ordered In₀.₇₅Al₀.₂₅As (space group P-43m, No. 215), point defect Re_{Al}, atomically ordered alloy, each species in equilibrium with its pure elemental phase by r2SCAN+rVV10 with HSE06 band edges (remark: not checked against measurements) → E_form (E_F at midgap) 3.58 eV, stable charge state q at midgap E_F 1 e
α-Ge, point defect Ti_{Ge}, chemical potentials referenced to the elemental phases by rev-vdW-DF2 with HSE06 band edges (remark: an unsure finite-size correction; not checked against measurements) → E_form (E_F at midgap) 1.55 eV